Simulation summary

When the (11-20) surface of Sc2AsSe (R-3m) (9.5 Å film) is calculated with r2SCAN+SOC (remark: doubtful: it includes the strain energy of another functional's geometry), the specific surface energy is 1.21 J/m^2.